Simulation summary

sudburyite (PdSb) in P63/mmc, started as P63/mmc by LAK → ΔE_f -0.34 eV/atom